Relaxed structures from a DFT study of a Ga vacancy near the interface of pseudomorphic Al0.5Ga0.5N on GaN(0001)

They can include metastable forms and reference structures, such as a clean host or a free molecule. Learned potentials proposed many of the starting structures, and made any amorphous part.

A periodic cell (Al80Ga239N320, charge -3), relaxed in HSE06:
639
Lattice="12.7344 11.0283 0 -12.7344 11.0283 0 0 0 25.6158" pbc="T T T"
N -0.002 1.84 0.73
N -4.778 4.592 0.686
N -1.592 4.596 0.731
N 1.585 4.597 0.683
N 4.77 4.604 0.73
N -6.369 7.345 0.684
N -3.181 7.35 0.729
N -0.004 7.352 0.685
N 3.183 7.358 0.729
N 6.365 7.355 0.683
N -11.142 10.11 0.727
N -7.963 10.099 0.682
N -4.772 10.102 0.73
N -1.593 10.107 0.684
N 1.594 10.112 0.73
N 4.773 10.11 0.686
N 7.961 10.112 0.73
N 11.14 10.11 0.686
N -9.562 12.87 0.682
N -6.364 12.869 0.666
N -3.175 12.87 0.688
N 0.006 12.868 0.731
N 3.184 12.865 0.687
N 6.369 12.867 0.731
N 9.546 12.865 0.687
N -4.769 15.631 0.688
N -1.585 15.628 0.73
N 1.592 15.622 0.687
N 4.778 15.622 0.731
N -3.179 18.387 0.73
N -0.001 18.381 0.685
N 3.185 18.378 0.73
Ga -3.189 3.674 1.333
Ga 0.005 3.679 1.343
Ga 3.178 3.674 1.322
Ga -4.781 6.431 1.33
Ga -1.588 6.436 1.344
Ga 1.587 6.431 1.329
Ga 4.78 6.435 1.341
Ga -9.544 9.195 1.34
Ga -6.373 9.188 1.323
Ga -3.181 9.194 1.341
Ga -0.007 9.188 1.33
Ga 3.187 9.193 1.345
Ga 6.362 9.187 1.331
Ga 9.556 9.194 1.345
Ga -1.597 11.945 1.329
Ga 4.771 11.944 1.334
Ga 11.138 11.946 1.332
Ga -11.135 11.952 1.34
Ga -7.95 11.953 1.285
Ga -4.785 11.959 1.303
Ga 1.596 11.951 1.346
Ga 7.964 11.95 1.348
Ga -6.363 14.692 1.303
Ga -3.187 14.703 1.326
Ga 0.004 14.708 1.345
Ga 3.179 14.702 1.334
Ga 6.372 14.708 1.347
Ga -4.78 17.46 1.328
Ga -1.587 17.466 1.343
Ga 1.587 17.459 1.331
Ga 4.78 17.465 1.344
Ga -0.003 20.218 1.33
N -3.187 3.675 3.298
N 0 3.678 3.304
N 3.179 3.677 3.292
N -4.778 6.431 3.296
N -1.59 6.434 3.305
N 1.589 6.433 3.295
N 4.777 6.438 3.303
N -9.551 9.19 3.302
N -6.37 9.187 3.292
N -3.18 9.19 3.303
N -0.001 9.189 3.296
N 3.185 9.193 3.305
N 6.365 9.192 3.297
N 9.552 9.193 3.306
N -11.143 11.948 3.302
N -7.96 11.947 3.273
N -4.775 11.949 3.283
N -1.591 11.945 3.296
N 1.595 11.949 3.306
N 4.773 11.947 3.299
N 7.96 11.949 3.307
N 11.139 11.947 3.297
N -6.366 14.705 3.283
N -3.183 14.705 3.294
N 0.003 14.706 3.305
N 3.182 14.703 3.299
N 6.369 14.705 3.307
N -4.778 17.464 3.295
N -1.59 17.464 3.304
N 1.589 17.46 3.297
N 4.777 17.461 3.304
N -0.003 20.218 3.296
Ga 0 1.838 3.927
Ga -4.775 4.597 3.934
Ga -1.593 4.595 3.929
Ga 1.594 4.596 3.929
Ga 4.778 4.592 3.913
Ga -6.367 7.355 3.929
Ga -3.185 7.353 3.927
Ga 0.001 7.353 3.931
Ga 3.183 7.351 3.927
Ga 6.367 7.353 3.93
Ga -11.143 10.11 3.925
Ga -7.958 10.116 3.917
Ga -4.778 10.114 3.913
Ga -1.592 10.11 3.929
Ga 1.59 10.109 3.929
Ga 4.776 10.11 3.934
Ga 7.957 10.109 3.93
Ga 11.143 10.11 3.933
Ga -9.545 12.865 3.917
Ga -6.369 12.866 3.906
Ga -3.188 12.865 3.918
Ga -0.002 12.866 3.928
Ga 3.184 12.867 3.935
Ga 6.366 12.866 3.932
Ga 9.552 12.867 3.934
Ga -4.779 15.622 3.918
Ga -1.594 15.623 3.926
Ga 1.592 15.625 3.933
Ga 4.774 15.624 3.93
Ga -3.185 18.38 3.927
Ga 0 18.382 3.931
Ga 3.182 18.382 3.927
N -0.002 1.838 5.889
N -4.776 4.595 5.893
N -1.594 4.595 5.89
N 1.59 4.596 5.889
N 4.774 4.596 5.879
N -6.368 7.351 5.89
N -3.185 7.351 5.889
N -0.001 7.353 5.891
N 3.182 7.353 5.889
N 6.366 7.354 5.89
N -11.145 10.109 5.887
N -7.96 10.11 5.881
N -4.776 10.11 5.879
N -1.592 10.109 5.89
N 1.591 10.109 5.891
N 4.775 10.11 5.893
N 7.958 10.11 5.892
N 11.142 10.11 5.892
N -9.551 12.866 5.881
N -6.369 12.866 5.874
N -3.184 12.866 5.882
N 0 12.866 5.889
N 3.183 12.866 5.894
N 6.366 12.866 5.893
N 9.55 12.866 5.894
N -4.777 15.624 5.882
N -1.592 15.624 5.888
N 1.592 15.624 5.893
N 4.774 15.622 5.891
N -3.184 18.381 5.889
N 0 18.381 5.891
N 3.182 18.38 5.888
Ga -3.184 3.677 6.526
Ga -0.001 3.676 6.523
Ga 3.185 3.676 6.515
Ga -4.776 6.434 6.523
Ga -1.593 6.434 6.524
Ga 1.591 6.433 6.523
Ga 4.774 6.431 6.519
Ga -9.55 9.192 6.518
Ga -6.368 9.193 6.515
Ga -3.187 9.192 6.519
Ga -0.001 9.191 6.524
Ga 3.182 9.189 6.525
Ga 6.367 9.19 6.525
Ga 9.55 9.19 6.525
Ga -11.142 11.948 6.518
Ga -7.958 11.949 6.512
Ga -4.778 11.948 6.512
Ga -1.595 11.948 6.519
Ga 1.59 11.947 6.525
Ga 4.774 11.947 6.527
Ga 7.958 11.947 6.527
Ga 11.143 11.948 6.525
Ga -6.369 14.703 6.512
Ga -3.186 14.704 6.516
Ga -0.002 14.704 6.523
Ga 3.183 14.705 6.526
Ga 6.366 14.704 6.527
Ga -4.776 17.46 6.519
Ga -1.593 17.461 6.523
Ga 1.592 17.462 6.524
Ga 4.774 17.462 6.523
Ga 0 20.219 6.524
N -3.185 3.676 8.483
N -0.002 3.676 8.482
N 3.182 3.676 8.472
N -4.776 6.433 8.48
N -1.593 6.433 8.483
N 1.59 6.434 8.479
N 4.773 6.433 8.478
N -9.553 9.19 8.477
N -6.369 9.19 8.472
N -3.185 9.19 8.477
N -0.001 9.19 8.48
N 3.182 9.19 8.484
N 6.366 9.191 8.482
N 9.549 9.191 8.484
N -11.145 11.947 8.477
N -7.96 11.947 8.469
N -4.777 11.947 8.471
N -1.593 11.947 8.476
N 1.59 11.947 8.484
N 4.774 11.947 8.484
N 7.957 11.947 8.486
N 11.141 11.947 8.482
N -6.369 14.704 8.471
N -3.185 14.705 8.473
N -0.001 14.704 8.482
N 3.182 14.704 8.483
N 6.365 14.704 8.486
N -4.776 17.462 8.476
N -1.593 17.462 8.481
N 1.59 17.461 8.481
N 4.773 17.461 8.482
N -0.002 20.219 8.48
Ga -0.001 1.837 9.119
Ga -4.776 4.597 9.119
Ga -1.593 4.595 9.121
Ga 1.593 4.595 9.114
Ga 4.774 4.593 9.114
Ga -6.368 7.355 9.114
Ga -3.186 7.353 9.119
Ga 0 7.353 9.118
Ga 3.181 7.35 9.12
Ga 6.367 7.351 9.115
Ga -11.144 10.109 9.117
Ga -7.959 10.112 9.111
Ga -4.779 10.11 9.114
Ga -1.593 10.11 9.114
Ga 1.588 10.108 9.122
Ga 4.775 10.108 9.12
Ga 7.956 10.107 9.123
Ga 11.143 10.109 9.119
Ga -9.549 12.867 9.111
Ga -6.37 12.866 9.111
Ga -3.186 12.866 9.111
Ga -0.004 12.865 9.119
Ga 3.182 12.866 9.12
Ga 6.365 12.865 9.123
Ga 9.551 12.867 9.12
Ga -4.777 15.623 9.111
Ga -1.595 15.622 9.117
Ga 1.59 15.624 9.119
Ga 4.772 15.624 9.122
Ga -3.187 18.378 9.119
Ga -0.001 18.381 9.118
Ga 3.181 18.381 9.119
N -0.004 1.837 11.075
N -4.775 4.596 11.073
N -1.597 4.594 11.078
N 1.591 4.597 11.066
N 4.771 4.594 11.067
N -6.367 7.352 11.066
N -3.188 7.351 11.075
N 0 7.354 11.072
N 3.179 7.35 11.075
N 6.367 7.353 11.067
N -11.147 10.108 11.072
N -7.959 10.111 11.061
N -4.78 10.108 11.067
N -1.591 10.11 11.066
N 1.587 10.107 11.079
N 4.776 10.109 11.074
N 7.955 10.106 11.08
N 11.143 10.11 11.073
N -9.55 12.867 11.061
N -6.372 12.865 11.062
N -3.183 12.867 11.061
N -0.004 12.865 11.075
N 3.184 12.866 11.074
N 6.363 12.864 11.081
N 9.551 12.867 11.074
N -4.776 15.625 11.061
N -1.595 15.623 11.071
N 1.592 15.624 11.072
N 4.771 15.621 11.079
N -3.187 18.379 11.075
N 0.001 18.382 11.072
N 3.179 18.379 11.075
Ga -3.187 3.675 11.722
Ga 0.002 3.677 11.71
Ga 3.18 3.673 11.717
Ga -4.78 6.434 11.721
Ga -1.593 6.436 11.711
Ga 1.588 6.43 11.722
Ga 4.776 6.431 11.709
Ga -9.549 9.194 11.708
Ga -6.372 9.191 11.716
Ga -3.186 9.194 11.708
Ga -0.008 9.19 11.723
Ga 3.182 9.188 11.713
Ga 6.363 9.184 11.724
Ga 9.552 9.188 11.713
Ga -11.139 11.949 11.708
Ga -7.961 11.948 11.72
Ga -4.779 11.95 11.707
Ga -1.599 11.946 11.719
Ga 1.589 11.948 11.712
Ga 4.77 11.944 11.723
Ga 7.96 11.946 11.712
Ga 11.141 11.946 11.723
Ga -6.368 14.701 11.708
Ga -3.189 14.702 11.713
Ga -0.002 14.705 11.711
Ga 3.179 14.703 11.722
Ga 6.367 14.706 11.711
Ga -4.78 17.457 11.719
Ga -1.592 17.461 11.711
Ga 1.588 17.461 11.722
Ga 4.776 17.465 11.71
Ga -0.001 20.218 11.723
N -4.748 11.966 13.645
N -6.338 14.721 13.646
N -3.216 3.658 13.685
N 0.028 3.694 13.658
N 3.148 3.659 13.668
N -4.808 6.415 13.682
N 1.559 6.416 13.682
N -1.564 6.451 13.66
N 4.805 6.452 13.653
N -9.523 9.208 13.653
N -6.401 9.17 13.668
N -3.154 9.208 13.652
N -0.035 9.174 13.685
N 3.211 9.207 13.662
N 6.335 9.17 13.687
N 9.581 9.207 13.662
N -7.991 11.93 13.669
N -1.623 11.929 13.675
N 4.743 11.928 13.686
N 11.111 11.93 13.684
N -11.114 11.964 13.653
N 1.62 11.965 13.661
N 7.988 11.963 13.663
N -3.212 14.689 13.665
N 0.029 14.721 13.659
N 3.152 14.686 13.685
N 6.396 14.721 13.662
N -4.807 17.445 13.676
N 1.56 17.444 13.683
N -1.562 17.48 13.659
N 4.804 17.478 13.658
N -0.03 20.202 13.684
Ga 0.008 1.839 14.289
Al -4.778 4.597 14.273
Ga -1.589 4.598 14.287
Al 1.593 4.592 14.274
Ga 4.778 4.59 14.288
Ga 3.188 7.348 14.291
Al 6.364 7.342 14.278
Al -6.371 7.358 14.273
Ga -3.184 7.361 14.29
Al -0.004 7.352 14.275
Ga -11.135 10.115 14.292
Al -7.959 10.114 14.276
Ga -4.78 10.116 14.288
Al -1.602 10.112 14.278
Ga 1.59 10.11 14.289
Al 4.772 10.104 14.275
Ga 7.96 10.106 14.289
Al 11.142 10.107 14.274
Al -9.547 12.866 14.277
Ga -6.368 12.867 14.313
Al -3.192 12.868 14.269
Ga -0.006 12.866 14.292
Al 3.178 12.864 14.273
Ga 6.368 12.867 14.287
Al 9.55 12.865 14.273
Al -4.779 15.617 14.269
Ga -1.596 15.622 14.29
Al 1.586 15.622 14.273
Ga 4.776 15.628 14.287
Ga -3.186 18.376 14.292
Al -0.003 18.38 14.274
Ga 3.186 18.388 14.289
N -7.989 10.079 16.146
N -9.593 12.858 16.146
N -3.209 12.861 16.14
N -4.794 15.606 16.14
N 0.024 1.856 16.237
N -4.81 4.574 16.165
N -1.568 4.612 16.239
N 1.55 4.581 16.162
N 4.788 4.613 16.216
N -6.402 7.326 16.162
N -0.038 7.337 16.166
N 6.334 7.327 16.168
N -3.158 7.369 16.239
N 3.21 7.369 16.24
N -11.111 10.128 16.242
N -4.756 10.114 16.215
N -1.632 10.095 16.168
N 1.617 10.126 16.241
N 4.742 10.088 16.167
N 7.986 10.123 16.242
N 11.111 10.092 16.165
N 3.151 12.846 16.165
N 9.515 12.846 16.165
N -6.339 12.885 16.237
N 0.028 12.883 16.24
N 6.394 12.881 16.241
N -1.558 15.644 16.238
N 1.56 15.603 16.164
N 4.803 15.636 16.24
N -3.154 18.398 16.241
N -0.031 18.364 16.165
N 3.211 18.394 16.238
Ga -3.194 3.671 16.813
Al 0.007 3.68 16.81
Ga 3.182 3.663 16.819
Ga -4.789 6.434 16.815
Al -1.591 6.439 16.811
Ga 1.581 6.426 16.816
Al 4.781 6.416 16.828
Al -9.53 9.204 16.822
Ga -6.381 9.199 16.819
Al -3.197 9.207 16.828
Ga -0.023 9.19 16.818
Al 3.184 9.189 16.812
Ga 6.357 9.17 16.818
Al 9.559 9.189 16.811
Ga 4.764 11.937 16.813
Al 7.963 11.947 16.809
Ga 11.137 11.943 16.815
Al -11.121 11.96 16.822
Ga -1.628 11.953 16.835
Al 1.591 11.952 16.81
Ga -3.206 14.693 16.821
Al 0.001 14.707 16.811
Ga 3.171 14.698 16.814
Al 6.372 14.707 16.808
Ga -4.788 17.429 16.835
Al -1.587 17.464 16.811
Ga 1.584 17.458 16.815
Al 4.781 17.468 16.81
Ga -0.001 20.217 16.819
Ga -7.952 11.953 16.899
Al -4.775 11.956 16.866
Al -6.361 14.703 16.866
N -4.541 11.86 18.64
N -6.326 14.955 18.64
N 0.024 3.7 18.703
N -1.557 6.442 18.702
N 4.78 6.49 18.71
N -9.54 9.154 18.707
N -3.136 9.168 18.71
N 3.208 9.223 18.703
N 9.592 9.226 18.702
N -8.203 11.807 18.726
N -11.169 11.974 18.707
N 1.64 11.971 18.701
N 7.988 11.966 18.701
N 0.041 14.726 18.702
N 6.401 14.718 18.701
N -1.549 17.486 18.703
N 4.81 17.467 18.703
N -3.22 3.655 18.771
N 3.135 3.663 18.768
N -4.81 6.404 18.771
N 1.55 6.42 18.772
N -6.405 9.156 18.768
N -0.033 9.173 18.774
N 6.335 9.176 18.774
N -1.572 11.938 18.783
N 4.747 11.928 18.771
N 11.093 11.933 18.771
N -3.202 14.695 18.771
N 3.154 14.683 18.772
N 1.554 17.428 18.771
N -4.773 17.486 18.783
N -0.034 20.2 18.773
Ga -0.007 1.846 19.343
Al -4.784 4.592 19.339
Ga -1.583 4.599 19.34
Al 1.593 4.589 19.338
Ga 4.82 4.562 19.331
Al -0.012 7.35 19.338
Al 6.359 7.331 19.334
Al -6.374 7.358 19.338
Ga -3.176 7.354 19.341
Ga 3.187 7.361 19.34
Ga -11.116 10.125 19.33
Al -7.978 10.126 19.326
Al -1.616 10.114 19.334
Ga 1.592 10.119 19.338
Al 4.767 10.101 19.338
Ga 7.967 10.109 19.338
Al 11.142 10.112 19.338
Ga -4.783 10.167 19.331
Al -9.547 12.843 19.326
Al -3.215 12.847 19.334
Ga 0.018 12.873 19.343
Al 3.181 12.861 19.34
Ga 6.375 12.868 19.34
Al 9.538 12.862 19.339
Al -4.809 15.609 19.334
Ga -1.593 15.624 19.338
Al 1.582 15.615 19.34
Ga 4.785 15.627 19.34
Ga -3.166 18.396 19.342
Al -0.003 18.378 19.338
Ga 3.186 18.37 19.343
N -4.813 4.57 21.234
N 1.548 4.579 21.235
N -6.403 7.323 21.235
N -0.04 7.333 21.235
N 6.332 7.335 21.235
N -8.002 10.068 21.233
N -1.627 10.089 21.235
N 4.739 10.091 21.234
N 11.108 10.094 21.234
N 3.153 12.845 21.235
N 9.51 12.846 21.234
N -9.609 12.852 21.233
N -3.203 12.851 21.242
N -4.799 15.617 21.242
N 1.56 15.6 21.235
N -0.032 18.361 21.235
N 0.017 1.859 21.309
N -1.566 4.611 21.305
N 4.793 4.623 21.309
N -3.154 7.359 21.308
N 3.205 7.379 21.307
N -11.115 10.126 21.302
N -4.744 10.112 21.309
N 1.62 10.131 21.304
N 7.989 10.129 21.303
N 0.042 12.888 21.31
N 6.397 12.882 21.304
N -1.555 15.645 21.306
N 4.806 15.636 21.305
N -3.144 18.409 21.309
N 3.211 18.385 21.309
N -6.337 12.885 21.618
Ga -7.941 11.959 21.797
Al -4.795 11.962 21.846
Al -6.365 14.682 21.846
Ga -3.195 3.671 21.866
Al 0.007 3.68 21.868
Ga 3.184 3.664 21.854
Ga -4.789 6.431 21.864
Al -1.589 6.436 21.869
Ga 1.581 6.426 21.863
Al 4.777 6.429 21.86
Al -9.541 9.195 21.862
Ga -6.379 9.199 21.854
Al -3.189 9.196 21.86
Ga -0.017 9.188 21.862
Al 3.184 9.194 21.868
Ga 6.357 9.178 21.862
Al 9.559 9.195 21.869
Ga -1.609 11.948 21.86
Ga 4.765 11.939 21.867
Al 7.963 11.948 21.869
Ga 11.132 11.944 21.868
Al -11.134 11.954 21.862
Al 1.596 11.952 21.87
Ga -3.205 14.693 21.859
Al 0.002 14.708 21.868
Ga 3.173 14.698 21.867
Al 6.372 14.706 21.869
Ga -4.782 17.449 21.86
Al -1.585 17.464 21.867
Ga 1.582 17.454 21.867
Al 4.782 17.465 21.868
Ga -0.004 20.216 21.861
N -3.219 3.656 23.83
N 0.032 3.698 23.768
N 3.145 3.66 23.829
N -4.81 6.409 23.83
N -1.555 6.449 23.768
N 1.556 6.416 23.829
N 4.805 6.471 23.765
N -9.525 9.198 23.766
N -6.402 9.165 23.829
N -3.139 9.198 23.765
N -0.031 9.17 23.829
N 3.218 9.218 23.767
N 6.333 9.177 23.828
N 9.587 9.219 23.768
N -8.036 11.903 23.836
N -4.687 11.938 23.787
N -1.608 11.926 23.831
N 4.743 11.93 23.83
N 11.103 11.93 23.832
N -11.123 11.966 23.766
N 1.634 11.969 23.769
N 7.992 11.969 23.767
N -3.213 14.689 23.834
N 0.038 14.726 23.769
N 3.151 14.684 23.831
N 6.402 14.723 23.768
N -6.331 14.787 23.787
N 1.556 17.438 23.832
N -4.802 17.46 23.831
N -1.554 17.485 23.768
N 4.81 17.477 23.768
N -0.037 20.199 23.828
Ga -6.363 12.87 24.215
Ga 0.005 1.841 24.386
Al -4.779 4.594 24.398
Ga -1.585 4.597 24.389
Al 1.593 4.592 24.393
Ga 4.782 4.605 24.38
Al -6.371 7.355 24.393
Ga -3.177 7.355 24.385
Al -0.003 7.35 24.396
Ga 3.188 7.358 24.384
Al 6.363 7.351 24.392
Ga -11.135 10.114 24.381
Al -7.967 10.113 24.384
Ga -4.765 10.111 24.38
Al -1.596 10.108 24.392
Ga 1.595 10.114 24.387
Al 4.772 10.108 24.398
Ga 7.964 10.112 24.388
Al 11.141 10.11 24.397
Al -9.552 12.859 24.384
Al -3.179 12.861 24.395
Ga 0.008 12.869 24.386
Al 3.182 12.865 24.4
Ga 6.372 12.87 24.39
Al 9.546 12.865 24.399
Al -4.779 15.632 24.395
Ga -1.59 15.626 24.384
Al 1.587 15.621 24.399
Ga 4.781 15.627 24.389
Ga -3.177 18.388 24.385
Al -0.004 18.38 24.396
Ga 3.187 18.383 24.386
